Computed values

## Sc2MnRh3 in P-3m1
rVV10+SOC results
total magnetic moment per atom: 0.7 μB per atom

## AlCo3Fe2 in P-3m1
GGA-PBEsol results
total magnetic moment per atom: 1.6 μB per atom